Calculated properties

| Formula | System | Method | Remark | Result |
|---|---|---|---|---|
| Σ51 (117)[1-10] symmetric tilt grain boundary in bcc W | - | LAK + Landauer transport | the same calculation in r2SCAN missed its lab check | specific resistance 1.26 fΩ m²; mean electron reflection probability 49.4 %; Landauer conductance per area 0.3920 ×10¹⁵ S/m² |
| Σ75 (7-51)[11-2] symmetric tilt grain boundary in fcc Ir | - | PBEsol + Landauer transport | the same calculation in r2SCAN missed its lab check | specific resistance 0.462 fΩ m²; mean electron reflection probability 48.5 %; Landauer conductance per area 1.052 ×10¹⁵ S/m² |
| Σ41 (443)[1-10] symmetric tilt grain boundary in fcc Al | - | PBEsol + Landauer transport | the same calculation in r2SCAN missed its lab check | specific resistance 0.280 fΩ m²; mean electron reflection probability 29.2 %; Landauer conductance per area 1.041 ×10¹⁵ S/m² |
| hcp Ti(0001) / Al-terminated θ-CuAl2(110) junction | stack given from the bottom up, 3/1 in-plane cell matching, maximum strain 3%, parallel close-packed rows | r2SCAN + Landauer transport | this method missed its lab check on sharp joins of pure metals; an idealized interface; may not be converged | specific resistance 7.98 fΩ m²; mean electron reflection probability (incident from the lower Ti) 84.3 %; mean electron reflection probability (incident from the upper CuAl2) 88.0 %; Landauer conductance per area 0.1079 ×10¹⁵ S/m² |